Calculated properties

Measurements on Cu on ZnS find a Schottky barrier for electrons of 1.75 eV (300 K). ZnS (0001)A [P6₃mc] [4H polytype] contacted by Cu (111) [Fm3̄m] was studied in r²SCAN+rVV10 with HSE06 band edges (remark: this method failed a lab check: a barrier's change between two metals on one substrate), where its barrier height ΦBn equals 1.80 eV and its barrier height ΦBp equals 1.64 eV.
NdOCl (001) [P4/nmm] on Ta₃N₅ (001) [Cmcm] was studied in r²SCAN+rVV10 with HSE06 band edges (remark: 4f levels left out), where its barrier height for holes going from NdOCl to Ta₃N₅ equals -3.22 eV and its barrier height for electrons going from Ta₃N₅ to NdOCl equals 0.480 eV.
F-43m InSb(100) on R-3 BaSnF6(11-20) was studied in r²SCAN+rVV10, where its ideal work of separation equals 0.268 J m⁻², its shortest distance across the interface equals 2.50 Å and its dipole potential step across the interface equals 0.266 eV.
Within r²SCAN+rVV10, K₂PtS₂ (011) [Immm] on Ge (100) [Fd3̄m], fit 2 is found to have an ideal work of separation of 0.440 J m⁻², a shortest distance across the interface of 2.59 Å and a dipole potential step across the interface of -2.61 eV.
Pm-3m NbIr3(100) on Fm-3m TiN(100) was studied in r²SCAN+rVV10, where its ideal work of separation equals 2.77 J m⁻², its shortest distance across the interface equals 2.13 Å and its contact potential Vc equals 2.20 eV.
Y₂O₃ (110) with a Cr (110) overlayer was studied in r²SCAN+rVV10, where its metal–substrate distance equals 1.49 Å.
Within r²SCAN+rVV10 with HSE06 band edges, CaGa₂As₂ (101̄4) [R3̄m] on CsS (101) [Immm] is found to have a barrier height for holes going from CaGa₂As₂ to CsS of 3.01 eV and a barrier height for electrons going from CsS to CaGa₂As₂ of 0.705 eV.
MoO₃ (100) [Pnma] on Al₂TiO₅ (010) [Cmcm] was studied in r²SCAN+rVV10 with HSE06 band edges, where its barrier height for holes going from MoO₃ to Al₂TiO₅ equals -0.533 eV and its barrier height for electrons going from Al₂TiO₅ to MoO₃ equals -2.05 eV.
Bi₂Al₄O₉ (010) [Pbam] on Bi₂Te₂S (0001) [R3̄m] was studied in r²SCAN+rVV10 with HSE06 band edges, where its barrier height for holes going from Bi₂Al₄O₉ to Bi₂Te₂S equals -1.00 eV and its barrier height for electrons going from Bi₂Te₂S to Bi₂Al₄O₉ equals 2.62 eV.
GaF₃ (011̄2) [R3̄c] on Ga₂O₃ (011̄2) [R3̄c] was studied in r²SCAN+rVV10 with HSE06 band edges, where its barrier height for holes going from GaF₃ to Ga₂O₃ equals -2.10 eV and its barrier height for electrons going from Ga₂O₃ to GaF₃ equals 1.03 eV.
P-3m1 MgBr2(0001) on I-42d CuGaSe2(101) was studied in r²SCAN+rVV10 with HSE06 band edges, where its barrier height for holes going from MgBr₂ to CuGaSe₂ equals -2.42 eV and its barrier height for electrons going from CuGaSe₂ to MgBr₂ equals 1.68 eV.
Sr₃BiN (110) [Pm3̄m] contacted by NdZn (110) [Pm3̄m] was studied in r²SCAN+rVV10 with HSE06 band edges (remark: this method failed a lab check: a barrier's change between two metals on one substrate; 4f levels left out), where its barrier height ΦBn equals 0.0463 eV.
Within a dielectric-dependent hybrid + SOC, the BaₓCa₁₋ₓZrO₃ (x = 0.5)/La₀.₅Bi₀.₅In₀.₅Y₀.₅O₃ heterojunction on a (001) Ba₀.₅Ca₀.₅ZrO₃ substrate (remark: this method failed a lab check: barrier for electrons) is found to have a barrier height for electrons going from Ba₀.₅Ca₀.₅ZrO₃ to La₀.₅Bi₀.₅In₀.₅Y₀.₅O₃ of -0.189 eV.
Within r²SCAN+rVV10 with HSE06 band edges, Pbam PbZrO3(001) on F-43m InP(100) is found to have a barrier height for holes going from PbZrO₃ to InP of -1.07 eV and a barrier height for electrons going from InP to PbZrO₃ of 1.08 eV.
Within r²SCAN+rVV10, Pm-3m NiAl(110) on Ia-3 La2O3(110) (remark: this method failed a lab check: work of separation) is found to have an ideal work of separation of 1.47 J m⁻².
ZrSi₂ (010) [Cmcm] on Cu (100) [Fm3̄m] was studied in r²SCAN+rVV10, where its ideal work of separation equals 4.22 J m⁻², its shortest distance across the interface equals 2.38 Å and its contact potential Vc equals -0.164 eV.
Within r²SCAN+rVV10, Fm-3m Ag(100) on P42/mnm IrO2(110) is found to have an ideal work of separation of 1.77 J m⁻², a shortest distance across the interface of 2.30 Å and a contact potential Vc of -1.72 eV.
Within r²SCAN+rVV10 with HSE06 band edges, LaInO₃ (001) [Pnma] on Ge (110) [Fd3̄m], fit 2 is found to have a barrier height for holes going from LaInO₃ to Ge of -2.69 eV and a barrier height for electrons going from Ge to LaInO₃ of 0.986 eV.
Within r²SCAN+rVV10 with HSE06 band edges, CaWO₄ (001) [I4₁/a] contacted by LaBi (100) [Fm3̄m] (remark: this method failed a lab check: a barrier's change between two metals on one substrate) is found to have a barrier height ΦBn of 0.628 eV and a barrier height ΦBp of 4.95 eV.
ScVO₄ (110) [I4₁/amd] contacted by TiC (100) [Fm3̄m] was studied in r²SCAN+rVV10 with HSE06 band edges (remark: this method failed a lab check: a barrier's change between two metals on one substrate), where its barrier height ΦBn equals 0.334 eV and its barrier height ΦBp equals 3.81 eV.
Within r²SCAN+rVV10, Li₂S (111) [Fm3̄m] on CaS (100) [Fm3̄m] is found to have an ideal work of separation of 0.417 J m⁻², a shortest distance across the interface of 2.48 Å and a dipole potential step across the interface of -0.312 eV.
Within r²SCAN+rVV10, HoHg (100) [Pm3̄m] on Co₃O₄ (100) [Fd3̄m] (remark: this method failed a lab check: work of separation) is found to have an ideal work of separation of 5.83 J m⁻².
the W₃Ta/a-HfO₂ interface was studied in r²SCAN with HSE06 band edges (remark: a learned potential made the glass; doubtful), where its barrier height ΦBp equals 4.06 eV.
InNbO₃ in R3̄ was studied in hybrid DFT (HSE06), where its calculated minimum vertical gap between the valence and conduction bands equals 2.05 eV.
Within r²SCAN+rVV10, ZnAs (010) [Pbca] on SiO₂ (101̄0) [P3₂21], fit 2 is found to have a shortest distance across the interface of 1.81 Å.
ML WSe₂ contacted by Bi (011̄2) was studied in r²SCAN+rVV10, where its unrelaxed work of separation W_sep equals 0.337 J m⁻², its interlayer spacing at the contact equals 3.44 Å, its WF of the contact equals 4.08 eV and its change in vacuum level upon adsorption of the 2D material equals 0.112 eV.
Within r²SCAN with hybrid band edges, the a-Hf₀.₆B₀.₄O₁.₈/4H-SiC interface (remark: a learned potential made the glass; this method failed a lab check: barrier for electrons) is found to have an electron tunneling barrier of 1.33 eV.
Hf₃GeO₈ in I4̄2m was studied in DFT (r2SCAN), where its G-modulus equals 54 GPa and its Young's modulus of elasticity equals 149 GPa.
Within r²SCAN+rVV10 with HSE06 band edges, I4/mmm SrO2(001) on P63mc ZnO(10-10) is found to have a barrier height for holes going from SrO₂ to ZnO of 0.212 eV and a barrier height for electrons going from ZnO to SrO₂ of 2.39 eV.
YPt₂ (110) [Fd3̄m] on K (110) [Im3̄m] was studied in r²SCAN+rVV10, where its ideal work of separation equals 1.21 J m⁻², its shortest distance across the interface equals 3.33 Å and its contact potential Vc equals 2.14 eV.
Pt (111) [Fm3̄m] on CdS (111)A [F4̄3m] was studied in r²SCAN+rVV10 (remark: this method failed a lab check: work of separation), where its ideal work of separation equals 2.00 J m⁻².
Within r²SCAN+rVV10 with HSE06 band edges, NdS₂ (100) [P2₁/c] on NdSe₂ (100) [P2₁/c] (remark: 4f levels left out) is found to have a barrier height for holes going from NdS₂ to NdSe₂ of -0.888 eV and a barrier height for electrons going from NdSe₂ to NdS₂ of -0.315 eV.